Q: What does DFT (PBEsol) give for the neutral point defect $\mathrm{Va_{Br}}$ in a sheet of bismuth selenide bromide (36-atom supercell) (remark: doubtful)?
A: The electron affinity is 4.98 eV.

Q: What does LDA+U give for F5 Fe1 Rb2 in P4/mmm (remark: not the ground state)?
A: The calculated widest gap near the Fermi level is 2.257 eV and the calculated gap between filled and empty levels is 2.257 eV.

Task: estimate the r2SCAN+rVV10 result for the neutral point defect $\mathrm{Co_{Mo}}$ in Co2 Ir1 Mo1 in P4/mmm (32-atom supercell).
Answer: density of states within about 0.4 eV of the Fermi level 0.807 states/eV per atom, spin polarisation near the Fermi level -15.85 %, net spin moment of the cell 15.62 μB and largest spin moment on one atom 2.205 μB

Task: estimate the r2SCAN meta-GGA result for Al4 Cu2 Fe1 in I4/mmm.
Answer: lattice constant a 4.056 Å, lattice constant c 11.67 Å, density 5.032 g/cm³, mean distance to the nearest neighbour 2.444 Å and shortest distance between two atoms 2.419 Å